DFT results

TaHfC₂ (P2/m), ε_[100] = +2.4%, uniaxial | vdW-DF | average volume per atom 12.3 Å³/atom
GaInSc₂O₆ (P6̄m2) | PBEsol | theoretical direct band gap 2.629 eV